{"compound": "CsHg2TlTe4", "space_group": "I222", "method": "r²SCAN", "calculated band gap [eV]": 1.2}